Computed values

[r2SCAN] C replacing O, with added F, close to the interface of the a-SiO2/a-InGaZnO4 heterostructure, model no. 2, 4.0 Å into the amorphous InGaZnO4 from interface 1 (remark: one site in one model; shallow levels aren't counted; includes a wider rearrangement of the stack): most stable charge state over the full EF range of the a-InGaZnO4 bandgap = 3 e
[HSE06] W_Ga point defect close to the interface of amorphous Al2O3 on amorphous InGaZnO4, 6.7 Å into the amorphous InGaZnO4 from interface 1 (remark: one site in one model; shallow levels aren't counted; includes a wider rearrangement of the stack): most stable charge state over the full EF range of the a-InGaZnO4 bandgap = 3 e
[HISS] near-interface Hf_Ga plus H in an a-HfO2/a-InGaZnO4 stack, 2.9 Å into the amorphous InGaZnO4 from interface 1 (remark: one site in one model; shallow levels aren't counted): most stable charge state over the full EF range of the a-InGaZnO4 bandgap = 2 e